Crystal & Symmetry & System & Theory & Substitution energy E$_{sub}$ [eV] \\
\hline
AlBN2 & R3m & O substituting for N (site 4 of 4), 1 in 16 & MACE-MPA-0 (machine-learned potential) & -3.54 \\